First-principles data

AM05 predicts that hcp cobalt metal (space group P6₃/mmc) (+−+− spin arrangement) has a total magnetic moment per atom of 0.00 Bohr magnetons per atom. Experimentally, Co (P63/mmc) has a saturation moment per atom of 1.72 μB (bulk).
hybrid DFT (HSE06) gives ordered Sn₀.₂₅Ge₀.₅Si₀.₂₅Se₂ (space group P4̄) (+0.5% isotropic strain within the (100) plane) a calculated band gap Eg of 2.72 eV.
DFT (PBEsol) predicts that HgCd3Zn4Te8 (space group R3m) (+1.2% shear strain between [0001] and [1-100]) has a harmonic average of the effective mass of holes over crystal directions of 0.121 m0, an E(ε) − E(0) of 0.233 meV atom⁻¹ and a shear stress of 0.194 GPa.
PBE0 gives RbKMgSnTe₄ (space group P4₂22) a calculated band gap Eg of 1.78 eV.
r²SCAN+D3(BJ)-ATM gives Pd₂AlSn (space group P2₁/c) (-2.4% uniaxial deformation along [001]) (remark: doubtful) an E(ε) − E(0) of 3.400 meV atom⁻¹.
DFT (r2SCAN) gives RhCu₃Ag₂ (space group Amm2) a density ρ of 10.18 g/cm^3, an average distance from each atom to its closest neighbor of 2.599 angstrom, a lattice parameter a of 4.424 angstrom, a unit-cell parameter b of 7.954 angstrom, a unit cell dimension c of 4.722 angstrom and a ⟨d⟩ from the Cu site to its 12 NNs of 2.690 angstrom.
r²SCAN+rVV10 gives InB₄N₂As₃ (space group R3m) a density ρ of 5.459 g/cm^3, an average distance from each atom to its closest neighbor of 1.871 angstrom, a lattice parameter a of 2.999 angstrom, a unit cell dimension c of 48.13 angstrom and a mean radius of the first coordination shell around the arsenic site of 1.968 angstrom.
MACE-MPA-0 (machine-learned potential) predicts that lead metaantimonate (PbSb₂O₆) (space group P3̄1m) (-3% isotropic strain within the (0001) plane) has an E(ε) − E(0) of 22.07 meV atom⁻¹ and a half-trace of the in-plane stress tensor (compression negative) of -7.868 GPa.
OFR2 predicts that K₂AlF₆ (space group P3̄m1) (at 10 GPa) has a V/N of 11.3 A^3/atom.
DFT (PBEsol) predicts that HfMnCoRh (space group F4̄3m) (+1% uniaxial deformation along [001]) has an average DOS within approximately ±0.2 eV of the Fermi level of 0.526 states/eV per atom, a mean Fermi speed of 3.120 10⁵ m/s, a spin polarisation near the Fermi level of 7.25 %, a largest local magnetic moment (spin contribution) of 3.428 μB, an E(ε) − E(0) of 0.245 meV atom⁻¹ and a uniaxial tensile stress (negative in compression) of 0.598 GPa.
WC predicts that MgNi₂Ga (space group Fm3̄m) has an average DOS within approximately ±0.2 eV of the Fermi level of 0.598 states/eV per atom, a mean Fermi speed of 5.383 10⁵ m/s, a single-crystal elastic constant C11 of 165.3 GPa and a single-crystal elastic constant C12 of 134.5 GPa.
B3PW91 predicts that La₃NdTe₄Cl₄ (space group Pmm2) (remark: doubtful: it includes the strain energy of another functional's geometry) has an energy relative to the I4mm ordering of -0.315 meV atom⁻¹.
DFT (r2SCAN) predicts that rock-salt indium monophosphide (space group Fm3̄m) ((001) in-plane biaxial strain of -1.5%, no out-of-plane cell relaxation) has a calculated band gap Eg of 0.00 eV. In experiments on unstrained InP (cubic (-43m), F-43m), the band gap is 1.35 eV.
TPSS predicts that BaInO3 (space group Pm-3m) has an average DOS within approximately ±0.2 eV of the Fermi level of 1.005 states/eV per atom.
r²SCAN+SOC gives Y₄Ir₇Pb₆ (space group Im3̄m) an average DOS within approximately ±0.4 eV of the Fermi level of 0.397 states/eV per atom.
DFT (LDA) predicts that InCu₃Se₂ (space group C2/m) (remark: doubtful: it includes the strain energy of another functional's geometry) has a ΔEf of -0.10 eV/atom.
DFT (r2SCAN) gives BaIn₆Sn₂ (space group P4/mmm) a density ρ of 6.642 g/cm^3, an average distance from each atom to its closest neighbor of 3.180 angstrom and a ⟨d⟩ from the Sn site to its 5 NNs of 3.057 angstrom.
hybrid DFT (HSE06) predicts that Cd2Mg3Te5 (space group I-4m2) has a calculated band gap Eg of 2.47 eV.
DFT (r2SCAN) gives TaNbN (space group Cm) (-1.5% isotropic strain within the (001) plane) a V/N of 13.2 A^3/atom.
PET-MAD-S 1.6+D3(BJ) (machine-learned potential) gives K₂CaH₄ (space group I4/mmm) a bulk modulus of 20 GPa.
DFT (r2SCAN) gives LaPtAsO (space group P4/nmm) a lattice parameter a of 4.270 angstrom, a unit cell dimension c of 8.231 angstrom, a density ρ of 9.402 g/cm^3 and an average distance from each atom to its closest neighbor of 2.456 angstrom.
DFT (PBEsol) predicts that TiAuIn₂ (space group P4/mmm) has a ΔEf of -0.29 eV/atom.
DFT (PBEsol) gives Ti₂TaFe (space group P4/mmm) a V/N of 14.7 A^3/atom.
r²SCAN+rVV10 predicts that CrTa₄NbB₆ (space group P2/m) has a V/N of 11.5 A^3/atom.
DFT (r2SCAN) gives Sn2SiGe2 (space group R3m) (+2.4% biaxial strain in the (0001) plane) a V/N of 28.0 A^3/atom.
SevenNet-0 (machine-learned potential) gives ordered HfTiHgAl₀.₅Ga₀.₅ (space group Pmm2) a polycrystalline shear modulus in the Voigt-Reuss-Hill approximation of 26.25 GPa, a Young's modulus (Voigt–Reuss–Hill average) of 72.70 GPa, a Voigt-Reuss-Hill Poisson ratio ν_VRH of 0.385, a polycrystalline longitudinal sound velocity of 3.614 km s⁻¹, an aggregate shear-wave velocity VS of 1.564 km s⁻¹ and a Debye temperature from elastic constants of 199.3 K.
PET-OMat-S+D3(BJ) (machine-learned potential) predicts that C10H12O8 (space group P-1) (at 6 GPa) (remark: doubtful: it relaxed to a cell whose proportions differ from the given one's by over 8%) has a lowest zone-centre optic mode frequency (negative when imaginary) of 56.69 cm-1.
CHGNet 0.3.0 (machine-learned potential) gives Ba3NiNb2O9 (space group P-3m1) (-0.75% uniaxial strain along [11-20]) an E(ε) − E(0) of 0.366 meV atom⁻¹ and a uniaxial tensile stress (negative in compression) of -1.132 GPa.
DFT (r2SCAN) predicts that Ti₃Pd₂PtIn₃ (space group P6̄2m) (uniaxial strain ∥ [0001]: +3.6%, transverse dimensions constant) has an average DOS within approximately ±0.2 eV of the Fermi level of 0.447 states/eV per atom, a spin polarisation near the Fermi level of 22.69 %, a largest local magnetic moment (spin contribution) of 0.569 μB and a uniaxial tensile stress (negative in compression) of 5.034 GPa.
DFT (r2SCAN) predicts that V₂Re₇ (space group P3̄m1) (-1.6% isotropic strain within the (0001) plane) has an average DOS within approximately ±0.2 eV of the Fermi level of 0.728 states/eV per atom, an E(ε) − E(0) of 14.58 meV atom⁻¹ and a half-trace of the in-plane stress tensor (compression negative) of -10.16 GPa.
HSE06+D3(BJ) gives C5H5ClIP (space group P21/m) a calculated band gap Eg of 3.86 eV.
MACE-MPA-0 (machine-learned potential) gives Ga₅Te₆ (space group C2/m) a bulk modulus of 41 GPa.